With r2SCAN meta-GGA, we obtain for intermetallic Co2Pt7 (space group P-31m) an elastic constant C13 of 166.7 GPa, an elastic constant C33 of 379.7 GPa, an elastic constant C44 of 75.66 GPa, a largest local spin magnetic moment μ_spin of 2.247 μB, a Poisson's ratio (Voigt–Reuss–Hill average) of 0.332 and a polycrystalline longitudinal elastic wave velocity vl of 4.429 km/s.
Calculations on Sr3PbS4 (space group P4/mmm) (on the lattice of Sr3CaS4) with DFT (PBEsol) yield an elastic constant C13 of 20.33 GPa, an elastic constant C33 of 149.0 GPa, an elastic constant C44 of 20.98 GPa, a Poisson's ratio (Voigt–Reuss–Hill average) of 0.268, a polycrystalline longitudinal elastic wave velocity vl of 4.723 km/s and a S-wave velocity of the polycrystalline material of 2.660 km/s.
Calculations on intermetallic YHfPt2 (space group P4/mmm) with DFT (PBEsol) yield an elastic constant C13 of 116.6 GPa, an elastic constant C33 of 207.5 GPa, an elastic constant C44 of 34.35 GPa, a Poisson's ratio (Voigt–Reuss–Hill average) of 0.373, a polycrystalline longitudinal elastic wave velocity vl of 3.733 km/s and a S-wave velocity of the polycrystalline material of 1.681 km/s.
With HSE06 hybrid DFT, we obtain for intermetallic NbCu2 (space group P6/mmm) an elastic constant C13 of 79.23 GPa, an elastic constant C33 of 404.8 GPa, an elastic constant C44 of 60.06 GPa, a Poisson's ratio (Voigt–Reuss–Hill average) of 0.278, a polycrystalline longitudinal elastic wave velocity vl of 5.697 km/s and a S-wave velocity of the polycrystalline material of 3.160 km/s.
With GFN1-xTB (tight binding), we obtain for WC-type ZrSe an elastic constant C13 of 30.78 GPa, an elastic constant C33 of 96.31 GPa, an elastic constant C44 of 23.53 GPa, a Poisson's ratio (Voigt–Reuss–Hill average) of 0.267, a polycrystalline longitudinal elastic wave velocity vl of 3.697 km/s and a S-wave velocity of the polycrystalline material of 2.086 km/s.
With DFT (PBEsol), we obtain for intermetallic Ti2CrZn (space group P4/mmm) an elastic constant C13 of 109.1 GPa, an elastic constant C33 of 172.4 GPa, an elastic constant C44 of 31.05 GPa, a Poisson's ratio (Voigt–Reuss–Hill average) of 0.361, a polycrystalline longitudinal elastic wave velocity vl of 5.701 km/s and a S-wave velocity of the polycrystalline material of 2.659 km/s.
With DFT (PBEsol), we obtain for Ti2Ir2Co2ZnGa (space group P-4m2) an elastic constant C13 of 210.6 GPa, an elastic constant C33 of 250.2 GPa, an elastic constant C44 of 117.3 GPa, a largest local spin magnetic moment μ_spin of 0.579 μB, a Poisson's ratio (Voigt–Reuss–Hill average) of 0.389 and a polycrystalline longitudinal elastic wave velocity vl of 5.027 km/s.
Calculations on Li2TlAsI6 (space group R-3) with r2SCAN meta-GGA yield an elastic constant C13 of 6.73 GPa, an elastic constant C33 of 14.57 GPa, an elastic constant C44 of 6.21 GPa, a Poisson's ratio (Voigt–Reuss–Hill average) of 0.252, a polycrystalline longitudinal elastic wave velocity vl of 2.200 km/s and a S-wave velocity of the polycrystalline material of 1.266 km/s.
Calculations on the molybdenum ruthenium germanide MoRuGe (space group P-6m2) with DFT (PBEsol) yield an elastic constant C13 of 94.92 GPa, an elastic constant C33 of 488.1 GPa, an elastic constant C44 of 76.17 GPa, a Poisson's ratio (Voigt–Reuss–Hill average) of 0.324, a polycrystalline longitudinal elastic wave velocity vl of 6.114 km/s and a S-wave velocity of the polycrystalline material of 3.117 km/s.
Calculations on the sodium calcium lutetium hydride NaCaLuH6 (space group P-6) with DFT (PBEsol) yield an elastic constant C13 of 24.29 GPa, an elastic constant C33 of 136.0 GPa, an elastic constant C44 of 40.06 GPa, a Poisson's ratio (Voigt–Reuss–Hill average) of 0.202, a polycrystalline longitudinal elastic wave velocity vl of 4.969 km/s and a S-wave velocity of the polycrystalline material of 3.038 km/s.
With DFT (PBEsol), we obtain for YbAu2 (space group P6/mmm) an elastic constant C13 of 45.20 GPa, an elastic constant C33 of 66.97 GPa, an elastic constant C44 of 22.60 GPa and a Poisson's ratio (Voigt–Reuss–Hill average) of 0.393.
With DFT (PBEsol), we obtain for the rubidium lithium cobalt selenide RbLiCoSe2 (space group I-4m2) (same cell size and shape as RbLiCdSe2) an elastic constant C13 of 3.58 GPa, an elastic constant C33 of 23.25 GPa, an elastic constant C44 of 4.56 GPa, a largest local spin magnetic moment μ_spin of 2.246 μB, a Poisson's ratio (Voigt–Reuss–Hill average) of 0.215 and a polycrystalline longitudinal elastic wave velocity vl of 2.586 km/s.
With r2SCAN meta-GGA, we obtain for the niobium molybdenum nitride NbMoN2 (space group P-6m2) an elastic constant C13 of 213.4 GPa, an elastic constant C33 of 736.0 GPa, an elastic constant C44 of 165.4 GPa, a Poisson's ratio (Voigt–Reuss–Hill average) of 0.263, a polycrystalline longitudinal elastic wave velocity vl of 8.412 km/s and a S-wave velocity of the polycrystalline material of 4.770 km/s.
With AM05, we obtain for the potassium silver copper telluride K2AgCuTe2 (space group P-6m2) an elastic constant C13 of 11.74 GPa, an elastic constant C33 of 30.03 GPa, an elastic constant C44 of 13.25 GPa, a Poisson's ratio (Voigt–Reuss–Hill average) of 0.253, a polycrystalline longitudinal elastic wave velocity vl of 3.464 km/s and a S-wave velocity of the polycrystalline material of 1.993 km/s.
Calculations on the tin lead arsenide SnPbAs2 (space group R3m) with DFT-LDA yield an elastic constant C13 of 46.16 GPa, an elastic constant C33 of 127.5 GPa, an elastic constant C44 of 19.07 GPa and a Poisson's ratio (Voigt–Reuss–Hill average) of 0.344.
Calculations on the mercury cadmium sulfide Hg2Cd5S7 (space group I-4m2) with HSE06 hybrid DFT yield an elastic constant C13 of 52.65 GPa, an elastic constant C33 of 73.43 GPa, an elastic constant C44 of 27.65 GPa, a Poisson's ratio (Voigt–Reuss–Hill average) of 0.358, a polycrystalline longitudinal elastic wave velocity vl of 3.916 km/s and a S-wave velocity of the polycrystalline material of 1.840 km/s.
Calculations on the cesium copper selenide CsCuSe (space group P6_3/mmc) (same cell size and shape as TlCuSe) with DFT (PBEsol) yield an elastic constant C13 of 64.28 GPa, an elastic constant C33 of 103.7 GPa, an elastic constant C44 of 45.57 GPa, a polycrystalline longitudinal elastic wave velocity vl of 4.428 km/s, a S-wave velocity of the polycrystalline material of 2.296 km/s and a Debye temperature (elastic) of 270.1 K.
With HSE06 hybrid DFT, we obtain for CsBiS2 (space group R3m) an elastic constant C13 of 22.92 GPa, an elastic constant C33 of 75.49 GPa, an elastic constant C44 of 18.44 GPa, a Poisson's ratio (Voigt–Reuss–Hill average) of 0.274, a polycrystalline longitudinal elastic wave velocity vl of 3.480 km/s and a S-wave velocity of the polycrystalline material of 1.941 km/s.
With r2SCAN meta-GGA, we obtain for Mn2Ru4SiGe (space group P4/mmm) an elastic constant C13 of 173.6 GPa, an elastic constant C33 of 392.9 GPa, an elastic constant C44 of 153.4 GPa, a largest local spin magnetic moment μ_spin of 3.451 μB, a Poisson's ratio (Voigt–Reuss–Hill average) of 0.270 and a polycrystalline longitudinal elastic wave velocity vl of 6.600 km/s.
With r2SCAN meta-GGA, we obtain for BaBiSbO6 (space group P312) (same cell size and shape as BaBiAsO6) an elastic constant C13 of 82.13 GPa, an elastic constant C33 of 128.1 GPa, an elastic constant C44 of 42.37 GPa, a Poisson's ratio (Voigt–Reuss–Hill average) of 0.361, a polycrystalline longitudinal elastic wave velocity vl of 5.056 km/s and a S-wave velocity of the polycrystalline material of 2.355 km/s.
Calculations on intermetallic Au2NiSn (space group P4/mmm) with r2SCAN meta-GGA yield an elastic constant C13 of 123.3 GPa, an elastic constant C33 of 166.9 GPa, an elastic constant C44 of 19.12 GPa, a Poisson's ratio (Voigt–Reuss–Hill average) of 0.427, a polycrystalline longitudinal elastic wave velocity vl of 3.451 km/s and a S-wave velocity of the polycrystalline material of 1.235 km/s.
With DFT-LDA, we obtain for the manganese nickel silicide Mn2NiSi (space group I4/mmm) an elastic constant C13 of 208.0 GPa, an elastic constant C33 of 329.4 GPa, an elastic constant C44 of 145.6 GPa, a largest local spin magnetic moment μ_spin of 2.436 μB, a MAE (positive for easy axis) of -0.024 meV/atom and a MCA energy density (+ easy axis, − easy plane) of -0.369 MJ/m³.
Calculations on lutetium niobate (space group I4_1/amd) with r2SCAN meta-GGA yield an elastic constant C13 of 89.97 GPa, an elastic constant C33 of 274.9 GPa, an elastic constant C44 of 23.78 GPa, a Poisson's ratio (Voigt–Reuss–Hill average) of 0.366, a polycrystalline longitudinal elastic wave velocity vl of 5.566 km/s and a S-wave velocity of the polycrystalline material of 2.557 km/s.
Calculations on MnRu5Ga4 (space group P4/mmm) with r2SCAN meta-GGA yield an elastic constant C13 of 163.8 GPa, an elastic constant C33 of 338.2 GPa, an elastic constant C44 of 130.0 GPa, a largest local spin magnetic moment μ_spin of 3.274 μB, a Poisson's ratio (Voigt–Reuss–Hill average) of 0.284 and a polycrystalline longitudinal elastic wave velocity vl of 5.967 km/s.